First-principles data

Formula & Symmetry & System & Functional & Minimum Sb–Sb nearest-neighbor distance [Å] & Minimum Sb–Ir nearest-neighbor distance [Å] & Minimum Ir–Ir nearest-neighbor distance [Å] \\
\hline
cubic Ir & Fm-3m, no. 225 & antimony atoms randomly occupying iridium lattice sites, 2.9 per 100 lattice sites & DFT (PBEsol) & 2.99 & 2.65 & 2.65 \\